Computed values

Within HSE06, Cl2FKMg [No. 123] is found to have a computed band gap of 6.75 eV.
PoTb [No. 225] was studied in r2SCAN+rVV10, where its interband ε2 (3 eV) equals 4.9 and its interband ε2 (5 eV) equals 12.
Within r2SCAN shifted to the HSE06 gap, Ba2Cu2S5Th [No. 12] is found to have a refractive index at long wavelengths of 2.48, an electronic permittivity of 6.16, a refractive index at 589 nm of 2.68, a birefringence at long wavelengths of 0.110, a birefringence at 589 nm of 0.170 and an onset of direct absorption at 1 per μm of 1.96 eV.
Within r2SCAN, Ca2Ga3Ni4Zn [No. 115] is found to have a log moment slope with log volume of 2.33 and a hydrostatic bulk modulus of 94.1 GPa.